| compound | system | functional | Ge-N Wiberg bond order (bond to the leaving group) | intrinsic atomic orbital charge on the central Ge [e] | intrinsic atomic orbital charge on the leaving N [e] | Ge-F Wiberg bond order (forming bond) |
|---|---|---|---|---|---|---|
| fourth transition state in the aqueous cleavage of the Ge-N bond of GeF3-NHGe(OH)3 (a cluster model of the oxidised surface of a nitride of Ge) by HF2⁻ | 3 further explicit waters, etchant at 1 mol/L, associative path; at this point: Ge-F forms and H transfer | ωB97M-V/SMD//B3LYP-D4 | 0.55 | 1.84 | -0.88 | 0.05 |